First-principles data

According to r2SCAN with a full core hole, an O atom (neighbours Zn at 1.87 Å (which has 4 O), In at 2.07 Å (6 O), In at 2.18 Å (5 O), In at 2.60 Å (6 O)) in glassy InGaZnO4 (no defects, quench #2, broadening = 1 eV, energy calibrated to expt. ZnO peak) (remark: such values missed their lab check; a learned potential made the glass) has a leading-edge position of the O K-edge XAS at σ_abs = 0.25 Mb of 531.76 eV, a normalized first moment of the O K-edge XAS spectrum over 528–548 eV of 538.51 eV, an energy position of peak 1 of 2 in the O K-edge X-ray absorption near-edge structure of 533.3 eV and an absorption peak position E_peak at the O K edge (peak 2 of 2) of 538.5 eV. At the LAK with a full core hole on r2SCAN geometries level, an O atom (neighbours Ga at 1.92 Å (which has 5 O), In at 2.05 Å (5 O), In at 2.12 Å (6 O)) in amorphous In-Ga-Zn-O (In:Ga:Zn = 2:2:1) (no defects, quench #4, broadening = 1 eV, energy calibrated to expt. ZnO peak) (remark: such values missed their lab check; a learned potential made the glass) shows a leading-edge position of the O K-edge XAS at σ_abs = 0.25 Mb of 531.51 eV, a normalized first moment of the O K-edge XAS spectrum over 528–548 eV of 538.63 eV, an energy position of peak 1 of 4 in the O K-edge X-ray absorption near-edge structure of 533.9 eV, an absorption peak position E_peak at the O K edge (peak 2 of 4) of 539.9 eV, an energy of the 3rd of 4 absorption maxima at the oxygen K edge of 541.6 eV and an O K-edge XAS peak position (4th of 4 peaks) of 545.8 eV. At the LAK with a full core hole on r2SCAN geometries level, an O atom (neighbours Zn at 1.95 Å (which has 4 O), Zn at 2.00 Å (4 O), Zn at 2.03 Å (4 O), Zn at 2.10 Å (4 O)) in amorphous In-Zn oxide (In:Zn = 1:3) (defect-free, quenched sample 4, 1 eV broadening, energy scale calibrated to ZnO's measured peak) (remark: such values missed their lab check; a learned potential made the glass) shows a leading-edge position of the O K-edge XAS at σ_abs = 0.25 Mb of 531.90 eV, a normalized first moment of the O K-edge XAS spectrum over 528–548 eV of 538.34 eV, an energy position of peak 1 of 2 in the O K-edge X-ray absorption near-edge structure of 534.1 eV and an absorption peak position E_peak at the O K edge (peak 2 of 2) of 538.3 eV. At the LAK with a full core hole on r2SCAN geometries level, the mean spectrum of 8 random O atoms in amorphous In-Ga-Zn-O (In:Ga:Zn = 10:1:1) (no defects, quench #1, broadening = 1 eV, energy calibrated to expt. ZnO peak) (remark: such values missed their lab check; a learned potential made the glass) shows a leading-edge position of the O K-edge XAS at σ_abs = 0.25 Mb of 531.41 eV, a normalized first moment of the O K-edge XAS spectrum over 528–548 eV of 538.26 eV, an energy position of peak 1 of 2 in the O K-edge X-ray absorption near-edge structure of 533.3 eV and an absorption peak position E_peak at the O K edge (peak 2 of 2) of 538.2 eV. According to LAK with a full core hole on r2SCAN geometries, an O atom (neighbours In at 2.08 Å (which has 5 O), In at 2.12 Å (6 O), In at 2.14 Å (6 O)) in glassy In2O3 (no defects, quench #2, broadening = 1 eV, energy calibrated to expt. ZnO peak) (remark: such values missed their lab check; a learned potential made the glass) has a leading-edge position of the O K-edge XAS at σ_abs = 0.25 Mb of 531.07 eV, a normalized first moment of the O K-edge XAS spectrum over 528–548 eV of 538.01 eV, an energy position of peak 1 of 2 in the O K-edge X-ray absorption near-edge structure of 532.5 eV and an absorption peak position E_peak at the O K edge (peak 2 of 2) of 537.6 eV. According to LAK with a full core hole on r2SCAN geometries, the O atom (of those within 4 Å) whose 1s level changes most at an O vacancy (charge 0) in amorphous In-Zn mixed oxide with a molar In-to-Zn ratio of 1:1 (remark: such values missed their lab check; a learned potential made the glass; some sites may ionize in a larger cell; some sites aren't minima in HSE06; some sites include a lasting rearrangement of the glass) has an average oxygen K-edge X-ray absorption threshold of 15 sites, taken where the cross section reaches 0.25 Mb with 1 eV broadening and calibration against the measured peak of ZnO of 531.35 eV, an onset energy E_onset of the O K absorption edge at 0.25 Mb (smallest of 15 site values, 1 eV broadening, calibrated against the measured ZnO peak) of 530.78 eV, a max E_onset of the O K edge (15 sites, σ_abs = 0.25 Mb, broadening 1 eV, aligned to exp. ZnO peak) of 532.18 eV, a SD (1σ) of the O K-edge XANES onset energy over 15 sites of 0.36 eV, a mean E_onset at the O K edge (5 sites bonded to 2 In + 2 Zn, threshold 0.25 Mb, broadening 1 eV, calibrated to expt. ZnO peak) of 531.28 eV and a mean E_onset at the O K edge (5 sites bonded to 1 In + 3 Zn, threshold 0.25 Mb, broadening 1 eV, calibrated to expt. ZnO peak) of 531.65 eV. At the r2SCAN with half a core hole level, an O atom (neighbours Ga at 1.91 Å (which has 5 O), In at 2.06 Å (5 O), In at 2.09 Å (5 O)) in amorphous In-Ga-Zn-O (In:Ga:Zn = 2:1:1) (no defects, quench #1, broadening = 1 eV, energy calibrated to expt. ZnO peak) (remark: such values missed their lab check; a learned potential made the glass) shows a leading-edge position of the O K-edge XAS at σ_abs = 0.25 Mb of 531.75 eV, a normalized first moment of the O K-edge XAS spectrum over 528–548 eV of 538.94 eV, an energy position of peak 1 of 4 in the O K-edge X-ray absorption near-edge structure of 534.6 eV, an absorption peak position E_peak at the O K edge (peak 2 of 4) of 536.8 eV, an energy of the 3rd of 4 absorption maxima at the oxygen K edge of 542.0 eV and an O K-edge XAS peak position (4th of 4 peaks) of 546.1 eV. According to r2SCAN with a full core hole, an O atom (neighbours Ga at 1.80 Å (which has 4 O), In at 2.14 Å (6 O), In at 2.15 Å (5 O)) in amorphous In-Ga-Zn-O (In:Ga:Zn = 1:2:1) (no defects, quench #1, broadening = 1 eV, energy calibrated to expt. ZnO peak) (remark: such values missed their lab check; a learned potential made the glass) has a leading-edge position of the O K-edge XAS at σ_abs = 0.25 Mb of 531.94 eV, a normalized first moment of the O K-edge XAS spectrum over 528–548 eV of 538.16 eV, an energy position of peak 1 of 2 in the O K-edge X-ray absorption near-edge structure of 535.2 eV and an absorption peak position E_peak at the O K edge (peak 2 of 2) of 539.8 eV. At the r2SCAN with half a core hole level, an O atom (neighbours In at 2.02 Å (which has 4 O), In at 2.06 Å (5 O), In at 2.16 Å (6 O)) in amorphous In-Ga mixed oxide with a molar In-to-Ga ratio of 1:1 (no defects, quench #1, broadening = 1 eV, energy calibrated to expt. ZnO peak) (remark: such values missed their lab check; a learned potential made the glass) shows a leading-edge position of the O K-edge XAS at σ_abs = 0.25 Mb of 531.30 eV, a normalized first moment of the O K-edge XAS spectrum over 528–548 eV of 538.22 eV, an energy position of peak 1 of 3 in the O K-edge X-ray absorption near-edge structure of 533.5 eV, an absorption peak position E_peak at the O K edge (peak 2 of 3) of 537.2 eV and an energy of the 3rd of 3 absorption maxima at the oxygen K edge of 540.9 eV. At the r2SCAN with half a core hole level, an O atom (neighbours Ga at 1.91 Å (which has 5 O), In at 2.09 Å (5 O), In at 2.35 Å (6 O), In at 2.40 Å (6 O); 2.88 Å from the defect) at an O vacancy (charge +2; the missing O was bonded to 2 In and 1 Ga; nearest metals In at 2.1 Å, Ga at 2.4 Å, In at 2.8 Å, In at 3.1 Å and In at 3.5 Å) in amorphous In-Ga mixed oxide with a molar In-to-Ga ratio of 3:1 (1 eV line broadening, absolute energy scale set by the measured peak of ZnO) (remark: such values missed their lab check; a learned potential made the glass; includes a lasting rearrangement of the glass) shows a leading-edge position of the O K-edge XAS at σ_abs = 0.25 Mb of 531.53 eV, a normalized first moment of the O K-edge XAS spectrum over 528–548 eV of 538.53 eV, an energy position of peak 1 of 4 in the O K-edge X-ray absorption near-edge structure of 535.5 eV, an absorption peak position E_peak at the O K edge (peak 2 of 4) of 538.6 eV, an energy of the 3rd of 4 absorption maxima at the oxygen K edge of 541.8 eV and an O K-edge XAS peak position (4th of 4 peaks) of 544.4 eV. At the r2SCAN with half a core hole level, an O atom (neighbours Ga at 1.80 Å (which has 4 O), Ga at 1.83 Å (4 O), Ga at 2.34 Å (5 O); 2.99 Å from the defect) at an O vacancy (charge +2; the missing O was bonded to 1 Ga and 2 Zn; nearest metals Zn at 2.4 Å, Zn at 2.6 Å, Ga at 2.8 Å, Ga at 3.4 Å and Ga at 3.4 Å) in amorphous In-Ga-Zn-O (In:Ga:Zn = 1:3:2) (1 eV line broadening, absolute energy scale set by the measured peak of ZnO) (remark: such values missed their lab check; a learned potential made the glass) shows a leading-edge position of the O K-edge XAS at σ_abs = 0.25 Mb of 531.83 eV, a normalized first moment of the O K-edge XAS spectrum over 528–548 eV of 539.13 eV, an energy position of peak 1 of 4 in the O K-edge X-ray absorption near-edge structure of 534.0 eV, an absorption peak position E_peak at the O K edge (peak 2 of 4) of 537.1 eV, an energy of the 3rd of 4 absorption maxima at the oxygen K edge of 539.3 eV and an O K-edge XAS peak position (4th of 4 peaks) of 544.6 eV. According to LAK with a full core hole on r2SCAN geometries, an O atom (of a hydroxyl; neighbours Zn at 2.10 Å (which has 4 O), In at 2.28 Å (5 O), In at 2.36 Å (6 O); H at 0.998 Å; 1.0 Å from the defect) at interstitial H (charge +1; as a hydroxyl; nearest metals Zn at 2.5 Å, In at 2.6 Å, In at 2.7 Å, In at 3.1 Å and Ga at 3.2 Å) in amorphous In-Ga-Zn-O (In:Ga:Zn = 5:1:6) (1 eV line broadening, absolute energy scale set by the measured peak of ZnO) (remark: such values missed their lab check; a learned potential made the glass) has a leading-edge position of the O K-edge XAS at σ_abs = 0.25 Mb of 532.82 eV, a normalized first moment of the O K-edge XAS spectrum over 528–548 eV of 539.34 eV, an energy position of peak 1 of 2 in the O K-edge X-ray absorption near-edge structure of 534.4 eV and an absorption peak position E_peak at the O K edge (peak 2 of 2) of 538.5 eV.